Simulation summary

BeZnS2(010) surface [Pmn21], film thickness 21.7 Å; WC (remark: doubtful: it includes the strain energy of another functional's geometry); surface energy 0.6 J/m2
TlI3 [Pnma], (010) surface, 15.5 Å film; r2SCAN; theoretical smallest direct gap 1.732 eV
MgCoCuO4 [Imma]; HISS; theoretical widest gap near the Fermi level 2.371 eV; theoretical gap between filled and empty levels 2.371 eV; largest spin moment on one atom 1.139 μB
In2Al3BAs6 [Cm]; r2SCAN; lattice constant a 13.37 Å; lattice constant b 4.002 Å; lattice constant c 11.42 Å